When the reaction Zr-O + H2O → Zr-OH + H-O of one molecule with one Zr-O bond in ZrO2 glass (at one 2.05 Å bond picked as typical, with the attacked Zr bonded to 6 O, and the leaving O to 3 Zr at angles of 99° and 125° to the bond, at the transition state) is calculated with r2SCAN+rVV10 (remark: a learned potential made the glass; other bonds change too; the attacked bond doesn't fully break), the net charge on the attacked Zr by Bader partitioning is 2.68 e, the atoms-in-molecules (AIM) net charge of the leaving oxygen is -1.32 e, the net atomic charge of the molecule's O from Bader analysis is -1.31 e and the Bader charge of the transferred hydrogen is 0.60 e.
When AlMe2(OiPr) adsorbed on amorphous Al2O3 with 7.2 OH per nm² (coverage 0.90 per nm², intact) is calculated with r2SCAN+rVV10 (remark: one small patch, and a learned potential made the glass; the surface is metastable, as it has a lower form; a bond of the surface opens), the surface distortion energy is 1.63 eV, the deformation energy of the adsorbate is 1.15 eV, the interaction energy of the strained adsorbate and surface in the distortion/interaction analysis is -5.35 eV and the E_ads,nl (nonlocal dispersion part of the adsorption energy) is -0.54 eV.
We ran DFT-HSE06 on an O vacancy with 2 La in place of Hf and Zr beside it near the interface of orthorhombic Hf0.5Zr0.5O2(100) on amorphous SiO2 (0.3 Å into the orthorhombic Hf0.5Zr0.5O2 from interface 1) (remark: one site in one model) and found that its net magnetic moment (spin only) in charge state 0 is 0.00 μ_B.
We ran r2SCAN-D4/SMD//B3LYP-D4 on Si–H bond cleavage in Si(OH)3-H by HF in aqueous solution (3 further explicit waters, etchant at 1 mol/L, associative path) (remark: this method missed its lab check) and found that its Gibbs free energy of the reactant complex relative to the separated reactants at 25 °C is 9.3 kJ/mol, its ΔG‡(TS1) relative to separated reactants (Si–F formation + 2 H transfers, 25 °C) is 40.8 kJ/mol, its Gibbs free energy of the intermediate (adduct) relative to the separated reactants at 25 °C is 40.0 kJ/mol, its relative Gibbs energy of TS2 (Si-H cleavage and H transfer, 25 °C, separated reactants = 0) is 50.8 kJ/mol and its relative Gibbs energy of the post-reaction complex (25 °C, separated reactants as zero) is -96.7 kJ/mol.
When rutile TiO2–HfO2 with (001) superlattice ordering (2 and 1 cation planes in turn, stress-free, space group P21/c) is calculated with r2SCAN+rVV10 (remark: not checked against measurements; the rutile cell can't hold a distortion that may lower it; functionals give different space groups), the CN_eff(Hf) is 6, the maximum atomic displacement of Hf relative to its ideal position is 0.00 Å and the maximum atomic displacement of O relative to its ideal position is 0.08 Å.
When the second transition state for Ge–Te bond cleavage in GeH2(OH)-TeGeH3 (GeTe cluster model) by HF in aqueous solution (3 further explicit waters, etchant at 1 mol/L, associative path; at this point: Ge-Te breaks) is calculated with B3LYP-D4/C-PCM, the distance between the central Ge and the leaving Te is 3.895 Å and the imaginary frequency (absolute value) is 37 1/cm.
When the reaction O-H* + HfCp(NMe2)3 → O-Hf(C5H5)(NMe2)2* + HNMe2 (HfCp(NMe2)3 = (cyclopentadienyl)tris(dimethylamido)hafnium) at a full inhibitor layer of pivalic acid (bound by tBuCOOH + OH* → C5H9O2* + H2O; 3.3 per nm²) on amorphous HfO2 with 6.7 OH per nm² (1.19 nm² cell) is calculated with r2SCAN+rVV10 (remark: a surface atom is drawn up, over an unknown barrier; an unconfirmed saddle; one patch of a glass that a learned potential made), the Bader charge on the reacting O atom in the transition state is -1.33 e, the Bader charge on the reacting H atom in the transition state is 0.60 e, the Bader charge on the reacting Hf atom in the transition state is 2.39 e and the Bader charge on the reacting N atom in the transition state is -1.24 e.
We ran rev-vdW-DF2 on diffusion of the Co vacancy along the coincidence interface of B20 CoSi(001) with two sheets of graphene (matched at 4:15 surface cells, rotated by 15°, graphene strained by 0.8% and -3%) (remark: the same calculation in r2SCAN missed its lab check; an idealized interface; not relaxed in its magnetic state; the saddle's electronic state is unsure; the interface was relaxed in a higher electronic state) and found that its lowest-direction migration energy relative to bulk is -0.84 eV and its migration barrier in the easiest direction minus the bulk's, plus the segregation energy is -1.38 eV.
We ran r2SCAN-D4//ωB97X-D3(BJ) on the gas-phase ion-pair dissociation e⁻ + VH2 → VH⁺ + H⁻ + e⁻ (remark: not checked against measurements) and found that its thermochemical threshold at 0 K is 8.97 eV.
When a Si dangling bond (backed by two O and one Ge) near the interface of SiO2 on Ge(001) (1.1 Å into the amorphous SiO2 from interface 2, total charge +1, reaction: Si-H + H on an anion → bare Si + H2) is calculated with DFT-r2SCAN (remark: one path at one site in one model; the bonds that change differ from those named; the reactants have a lower arrangement; only H's modes are counted, with one too many at the saddle; the same calculation in HSE06 missed its lab check), the zero-point energy correction to the forward activation energy, with hydrogen is -0.165 eV, the forward-barrier shift from zero-point motion with deuterium is -0.117 eV, the ZPE(transition state) − ZPE(final state) for hydrogen is 0.025 eV, the ZPE correction to the reverse activation energy (D) is 0.018 eV, the reaction-energy shift from zero-point motion for ¹H is -0.190 eV and the ZPE(final state) − ZPE(initial state), D isotope is -0.134 eV.
We ran optB88-vdW//rev-vdW-DF2 on MoOCl3* on Cl-precovered Mo(110), 5.3 Cl nm⁻² (1.12 nm² cell) (remark: the same calculation in rev-vdW-DF2 missed its lab check on clean surfaces; the layer rearranges into a higher form than its reference, and a lower one may exist; it may split as it lands; an adsorbed state may be short-lived) and found that its adsorption energy penalty vs. the clean surface (positive = weaker binding) is 1.49 eV.
When N(CH3)2/CoSi2(111) adlayer system with Si termination (1.12 nm² cell) is calculated with rev-vdW-DF2 (remark: the surface itself rearranges; a forced packing, past saturation), the work function at an adsorbate density of 8.1 nm⁻² is 3.13 eV and the layer-averaged Bader charge of the adsorbates at a surface density of 8.1 nm⁻² is -0.72 e.
We ran r2SCAN+rVV10 on a free-standing (101) film of 8 cation layers cut from tetragonal (P42/nmc) Hf0.5Zr0.5O2 (indexed on a 3.6 × 3.6 × 5.2 Å cell, Hf and Zr in alternate planes, in-plane lattice relaxed, with areas as cut, bare) (remark: this method missed its lab check) and found that its cation interlayer relaxation Δd_7,8 vs. bulk (counted from the higher-E_vac surface) is 0.7 %.
When the reaction SiH3(g) + H* → SiH4(g) (abstraction by a radical) at a surface Si atom at a step's edge on H-covered Si(001)-2×1 with unrebonded SB steps (4.73 nm² cell) is calculated with transition-state theory on RPBE//r2SCAN+rVV10 (remark: r2SCAN+rVV10 missed its lab check on barriers; a barrierless path may exist), the log₁₀ of the rate of crossing the barrier from the gas, per free site, in s⁻¹, at p = 1 Torr and T = 400 °C is 1.7, the log₁₀ of the rate of crossing the barrier from the gas, per free site, in s⁻¹, at p = 1 Torr and T = 600 °C is 2.2, the log₁₀ of the rate of crossing the barrier from the gas, per free site, in s⁻¹, at p = 1 Torr and T = 800 °C is 2.6 and the log₁₀ of the rate of crossing the barrier from the gas, per free site, in s⁻¹, at p = 1 Torr and T = 1000 °C is 2.9.
When (111) cleavage through a layer of interstitial H in germanium (Ge) (space group Fd-3m, #227) (14.31 H per nm² or 2 per primitive cell of the plane, neutral cell, cut between atomic planes 2.46 Å apart) is calculated with HSE06 on r2SCAN geometries (remark: not checked against measurements; the guests by themselves already part the crystal), the change in relaxed work of separation per H atom (bulk-to-surface segregation energy, negative if embrittling) is -1.09 eV, the relative shift of the relaxed separation work from the pure-crystal value is -99.9 % and the relaxed cleavage energy (sum over both faces) is 0.003 J/m2.
We ran r2SCAN + a Boltzmann size-effect model on Pt2Al3 (space group P-3m1) ((10-11) top surface, current in that plane and perpendicular to [-12-10], single crystal with fully diffuse surfaces) (remark: not checked against measurements; its bulk resistivity comes from a calculation that missed its lab check) and found that its thin-film resistivity at 295 K and 5 nm thickness is 32.4 micro-ohm cm, its thin-film resistivity at 295 K and 10 nm thickness is 21.1 micro-ohm cm and its thin-film resistivity at 295 K and 20 nm thickness is 14.8 micro-ohm cm.
When interstitial N in wurtzite AlN (space group P63mc) (charge +2, spin 1/2, about C1 symmetry, nucleus: Al with 4 N at 1.83 to 1.95 Å, 2.75 Å from the atom with the most spin) is calculated with PBEsol on HSE06 geometries (remark: the isotropic part lacks core polarization), the a_iso(²⁷Al) is 57.4 MHz and the b(²⁷Al) = (A∥ − A_iso)/2 is 8.71 MHz.
When the gas-phase dissociative ionization e⁻ + Si(NMe2)3(NEtMe) → Si(NMe2)3⁺ + NEtMe + 2 e⁻ is calculated with ωB97M-V//ωB97X-D3(BJ) (remark: not checked against measurements), the thermochemical threshold at 0 K is 9.09 eV.
We ran PBE0-D3(BJ)//ωB97X-D3(BJ) on the gas-phase reaction e + OsF3 → OsF2 + F⁺ + 2e (remark: not checked against measurements) and found that its thermochemical threshold at 0 K is 21.16 eV.
When a pair of neutral Sr and Os atoms in vacuum (lowest electronic state found, the interaction energy over the bare nuclei's repulsion) is calculated with scalar-relativistic r2SCAN (remark: not checked against measurements), the interatomic screening function at 0.35 Å separation is 0.0823, the interatomic screening function at 0.4 Å separation is 0.0647, the interatomic screening function at 0.45 Å separation is 0.0512, the interatomic screening function at 0.5 Å separation is 0.0403, the interatomic screening function at 0.6 Å separation is 0.0255 and the interatomic screening function at 0.7 Å separation is 0.0171.
We ran LC-ωPBE-D3(BJ)/SMD//B3LYP-D4 on the SiF3-OB(OH)2 + HF reaction in water (Si–O cleavage, borosilicate glass cluster model) (3 further explicit waters, etchant at 1 mol/L, associative path) (remark: this method missed its lab check; in ωB97M-V/SMD it lies below a neighboring minimum, so is no barrier from that side) and found that its Gibbs free energy of TS3 (H transfer) relative to the separated reactants at 25 °C is 1.1 kJ/mol.
When hcp Ru(0001) with 7.9 O atoms per nm², deposited at random and annealed (mean of 2 samples, 101 Å² surface cell) is calculated with DFT-r2SCAN (remark: not checked against measurements), the fraction of reflected electrons with conserved in-plane wavevector is 0.19 and the share of reflected electrons that change band is 0.62.
When the reaction O2* → 2 O* on Rh(111) precovered with 11.9 O per nm² (1.01 nm² cell) is calculated with rev-vdW-DF2, the breaking O–O bond length in the transition state is 1.82 Å, the ν‡ (magnitude of the imaginary frequency, fixed slab) is 327 1/cm, the q_Bader(ads) at the TS is -0.87 e and the ΔZPE‡ (forward) is -0.03 eV.
We ran DFT-r2SCAN on an O atom (bonded to 3 In and 1 Zn; 3.53 Å from the defect) at an O vacancy holding one H (charge +1; as H on metal; the missing O was bonded to 1 In, 1 Ga and 2 Zn; nearest metals Zn at 2.0 Å, Zn at 2.0 Å, In at 2.2 Å, Ga at 2.5 Å and Zn at 3.4 Å) in amorphous In-Ga-Zn oxide (In:Ga:Zn = 1:1:2) (remark: not checked against measurements; a learned potential made the glass; without the cell's charged background, about 0.2 eV higher per unit of positive charge; with the core hole its sign may differ) and found that its initial-state O 1s core-level shift (CLS) from the mean O binding energy in the defect-free film is 0.58 eV and its change in the atom's initial-state O 1s binding energy on introducing the defect is 0.25 eV.